compound	space group	method	MLIP-relaxed volume [Å³/atom]	formation energy from geometry optimization with a machine learning interatomic potential alone [eV/atom]	ML-potential energy above competing phases at the potential's own optimised structure [meV per atom]
Li4Fe2Sc3S9	P3m1	a learned potential, which relaxed it where DFT didn't	18.07	-1.576	49
Cu3SbS3	R3c	the learned potential PET-MAD, at its own relaxed structure and not DFT's	18.99	-0.252	46
SrC2O2N2	P21/c	a learned potential, which relaxed it where DFT didn't	11.66	-1.277	126
GdPt6Ge3	P-6m2	a learned potential, which relaxed it where DFT didn't	16.51	-0.585	91
RhSbBr	P213	the learned potential PET-MAD, at its own relaxed structure and not DFT's	22.47	-0.341	225
B2H2S3	P1	a learned potential, which relaxed it where DFT didn't	18.14	-0.351	77
Ir2Pt2B	P3m1	the learned potential PET-MAD, at its own relaxed structure and not DFT's	13.27	-0.109	56
Li2CaRu3P3	P4/nmm	the learned potential PET-MAD, at its own relaxed structure and not DFT's	16.54	-0.833	37
Ti4RuSi2B	Ima2	the learned potential PET-MAD, at its own relaxed structure and not DFT's	13.84	-0.829	70
KBa2Al2P4	C2/c	a learned potential, which relaxed it where DFT didn't	26.77	-0.882	117
CsAl2F7	P4/mmm	the learned potential PET-MAD, at its own relaxed structure and not DFT's	13.90	-3.686	60
Be3B2O6	C2	the learned potential PET-MAD, at its own relaxed structure and not DFT's	6.91	-2.742	43
Na2ZrSb2	P-3m1	a learned potential, which relaxed it where DFT didn't	27.10	-0.481	169
BaCu2CdC6N6	P1	a learned potential, which relaxed it where DFT didn't	19.78	0.073	306
CsLuF4	Fmmm	the learned potential PET-MAD, at its own relaxed structure and not DFT's	17.61	-3.923	29
Cu2SO5	I41/amd	a learned potential, which relaxed it where DFT didn't	10.73	-1.147	53
Ni2Ta6C3S6	P-3m1	a learned potential, which relaxed it where DFT didn't	14.46	-0.929	22
AgCaSbO4	P2/m	a learned potential, which relaxed it where DFT didn't	16.40	-1.781	176
Sb2S3	P21/m	a learned potential, which relaxed it where DFT didn't	24.67	-0.275	39
CsTlAl2O4	C2	a learned potential, which relaxed it where DFT didn't	16.35	-2.640	18
Cs4Rb2Os2O11	Amm2	the learned potential PET-MAD, at its own relaxed structure and not DFT's	20.36	-1.538	-57
LaRu2Ga2	I4/mmm	the learned potential PET-MAD, at its own relaxed structure and not DFT's	18.89	-0.507	7
BaPbFeO3Br	P4/nmm	a learned potential, which relaxed it where DFT didn't	17.83	-1.873	109
Cs3AuSn4	Cm	a learned potential, which relaxed it where DFT didn't	41.49	-0.344	29